## Ba2TeCl3 in #139
PBE results
heat of formation: -2.24 eV atom⁻¹

## NiFe2TiO6 in Imma
r2SCAN+U results
net magnetic moment μ: 0.05 μB per atom

## Pb2O3 (lead sesquioxide) in #167, gap: HSE06, wavelength: 589, thickness: 500
r2SCAN results
theoretical Kane energy EP of the lowest direct interband transition: 1.36 eV

## Np4Rb3O13 in #63
r2SCAN results
net magnetic moment μ: 0.00 μB per atom